DFT results

Task: estimate the CCSD(T)//PBE0-D3(BJ) result for the gas-phase reaction Al(acac)(CH3)2 → Al(CH3C(O)CHC(CH2)O)(CH3) + CH4 (acac: acetylacetonate) (remark: the same calculation in ωB97M-V missed its lab check).
Answer: enthalpy of reaction at 298 K 83.0 kJ mol⁻¹

Task: estimate the rev-vdW-DF2//r2SCAN+rVV10 result for the reaction O-[C3H9Si]* + HfI4 → O-HfI3* + [C3H9Si]I at a full inhibitor layer of (dimethylamino)trimethylsilane (bound by SiMe3(NMe2) + H* → SiC3H9* + C2H7N; 2.8 per nm²), less one molecule per cell, on amorphous SiO2 with 4.1 OH/nm² (1.45 nm² cell) (remark: not checked against measurements; one patch of a glass that a learned potential made; the slab has a lower form).
Answer: energy of the adsorbed products relative to the separated reactants -0.09 eV and reaction energy to the fully separated products, referenced to the separated reactants -0.24 eV